Calculated properties

C2Nb2Zr (Immm) was studied in r2SCAN meta-GGA, where its total magnetic moment per atom equals 0.00 μ_B/atom.

Bi_Nb in Wadsley–Roth Nb9O25V was studied in r²SCAN, against HSE06's band edges, where its donor level below the CBM equals 2.19 eV and its deepest defect transition level, from the nearer of the VBM and CBM equals 1.57 eV.

Within r2SCAN meta-GGA, AlCo5 (P-62m) is found to have an enthalpy of formation of -0.07 eV atom⁻¹.

Within r²SCAN+rVV10, the (001) surface of Cs2TeO4 (caesium tellurate) (Pnma) is found to have an E_vac − E_VBM of 5.82 eV.

Au5Pb (P-62m) was studied in r²SCAN+rVV10, where its bulk elastic modulus equals 58 GPa.

Interstitial B in Y3As2Te (P-3m1) was studied in r²SCAN+rVV10, where its B binding energy (one added atom) equals -3.16 eV, its relaxation volume of one B interstitial equals 8.4 Å^3 and its change in the cell's net magnetic moment due to a single boron interstitial equals 0.00 Bohr magnetons.

FeLi8Mg7O16Rb8 (Cm) was studied in r2SCAN meta-GGA, where its D_calc equals 3.65 g/cm^3, its signed distance to the hull of all other phases (positive above) equals 47 meV atom⁻¹ and its cohesive energy (E_coh) equals 4.05 eV atom⁻¹.

Hg7Te16Tl16W (Cm) was studied in r²SCAN+rVV10, where its bulk elastic modulus equals 22 GPa.

Ag2MgSiS4 (Pc) was studied in r2SCAN meta-GGA, where its splitting between the lowest and next conduction bands at the conduction band minimum equals 1.11 eV, its smallest energy separation to the next band among states near the valence band maximum equals 0.12 eV, its minimum eigenvalue of the hole effective-mass tensor equals 1.43 m_e, its highest hole effective mass in any crystal direction equals 2.60 m_e, its depth of the highest opposite-spin valence state below the valence band maximum equals 0.00 eV and its splitting between the top two valence bands at the VBM equals 0.23 eV.

Within r2SCAN meta-GGA, Sc5Si2Te2 (Cmce) is found to have a maximum on-site magnetic moment of 0.39 Bohr magnetons, a μ_0M of 0.12 T and a magnitude of the spin polarization at the Fermi level of 6 %.

Within r²SCAN+rVV10, without spin-orbit coupling, over all directions, MgS (F-43m) is found to have a CBM effective mass of 0.29 m_e.

Within r2SCAN meta-GGA, Mn24Ni5 (C2) is found to have a D_calc of 6.91 g/cm^3, a signed distance to the hull of all other phases (positive above) of 149 meV atom⁻¹, a cohesive energy (E_coh) of 3.43 eV atom⁻¹ and a Fermi-level density of states of 0.62 per eV per atom.

Within r2SCAN meta-GGA, the CaIn4Ni (211) surface (Pmma) (remark: on (211), N next to Ca and Ni, H to Ni) is found to have an E_a(NH3* dissociation, r2SCAN) of 1.33 eV, an E_a(NH3(g) dissociative adsorption, r2SCAN) of 0.34 eV and a r2SCAN TS energy for NH3 dissociation relative to the gas-phase molecule and clean surface of 0.34 eV.

S6Sb2Te (C2/m) was studied in r²SCAN+D4, where its total magnetic moment per atom equals 0.00 μ_B/atom.

the Cu16Ge7Mg8PtTe32 (101) surface (I-42m) was studied in r²SCAN+rVV10, where its surface energy equals 0.54 J/m^2.

Within r²SCAN+rVV10, As4Se3 (tetraarsenic triselenide) (Pnma) is found to have an enthalpy of formation of -0.08 eV atom⁻¹.